When glassy Co62W5B33 is calculated with DFT-r2SCAN (remark: a learned potential made the glass; this method failed its lab check), the lattice thermal conductivity at 300 K is 0.79 W/(m K).
We ran DFT-r2SCAN on glassy Co65Nb6B29 (remark: a learned potential made the glass; this method failed its lab check) and found that its lattice thermal conductivity at 300 K is 0.89 W/(m K).
We ran DFT-r2SCAN on glassy Co45Fe29B9P17 (remark: a learned potential made the glass; this method failed its lab check) and found that its lattice thermal conductivity at 300 K is 0.83 W/(m K).
When amorphous Co53Fe27B12Si8 is calculated with DFT-r2SCAN (remark: a learned potential made the glass; this method failed its lab check), the lattice thermal conductivity at 300 K is 0.96 W/(m K).
We ran DFT-r2SCAN on amorphous Co79B21 (remark: a learned potential made the glass; this method failed its lab check) and found that its lattice thermal conductivity at 300 K is 0.96 W/(m K).
When glassy Fe70Co18B12 is calculated with DFT-r2SCAN (remark: a learned potential made the glass; this method failed its lab check), the lattice thermal conductivity at 300 K is 1 W/(m K).
We ran DFT-r2SCAN on glassy Co75Fe12P13 (remark: a learned potential made the glass; some cells are partly ordered; this method failed its lab check) and found that its lattice thermal conductivity at 300 K is 0.98 W/(m K).
When glassy Co90Zr10 is calculated with DFT-r2SCAN (remark: a learned potential made the glass; this method failed its lab check), the lattice thermal conductivity at 300 K is 0.88 W/(m K).